| Formula | Symmetry | Method | Calculated difference between the minimum direct gap and the fundamental gap with the TASK functional [eV] |
|---|---|---|---|
| Ba2ZnSi2O7 | #15 | TASK | 0.13 |